Simulation summary

Compound; Space group; Theory; Energy to give off Cl2 [eV per molecule]; Mass that the first step gives off as Cl2 [%]
copper aluminum chloride (CuAlCl4); P-42c; r2SCAN+rVV10; 2.54; 15.3